## vanadium(III) oxyfluoride (001) surface [Pnma, #62], 10.3 Å slab
r2SCAN results
γ_surf: 2.14 J/m²

## lithium oxide (110) surface [Fm3̄m, #225], 8.1 Å slab
HSE06 results
γ_surf: 1.02 J/m²

## V₂Pd₃ (001) surface [Cmcm, #63], 8.7 Å slab
MEAM (force field) results
γ_surf: 1.97 J/m²

## Sc3Rh4Cu [R-3m], (10-10) surface, 6.4 Å film
PBEsol results
γ_surf: 2.11 J/m²

## Cs₂TaBr₆ (0001) surface [P3̄m1, #164], 18.8 Å slab
HSE06 results
remark: doubtful: it includes the strain energy of another functional's geometry
γ_surf: 0.02 J/m²

## Zr2NiAsP [P63/mmc], (11-20) surface, 5.7 Å film
HSE12 results
remark: doubtful: it includes the strain energy of another functional's geometry
γ_surf: 1.93 J/m²

## Pd₂Se₃ (0001) surface [R3̄c, #167], 8.2 Å slab
HSE06 results
remark: doubtful: it includes the strain energy of another functional's geometry
γ_surf: 0.28 J/m²

## VCr₃ (110) surface [Cmcm, #63], 9.3 Å slab
LDA results
remark: doubtful: it includes the strain energy of another functional's geometry
γ_surf: 3.80 J/m²

## Nb₄V₂Mo₃ (101̄0) surface [P3̄m1, #164], 15.5 Å slab
PBEsol results
γ_surf: 2.96 J/m²

## In₃Ga₂P₂As₃ (010) surface [Cm, #8], 6.2 Å slab
HISS results
remark: doubtful: it includes the strain energy of another functional's geometry
γ_surf: 0.75 J/m²

## PtCu₂ (101̄0) surface [P3̄m1, #164], 9.2 Å slab
PET-MAD-S 1.6 (machine-learned potential) results
γ_surf: 1.88 J/m²

## La₅AuSn₂ (010) surface [Pbam, #55], 12.8 Å slab
PBEsol results
γ_surf: 0.96 J/m²